DFT results

Ag2Te2S (C2/m) by r2SCAN+rVV10 => bulk modulus B<sub>0</sub> 52 GPa
rhombohedral TlLaTe<sub>2</sub> (R-3m) by r2SCAN+rVV10 => bulk modulus B<sub>0</sub> 33 GPa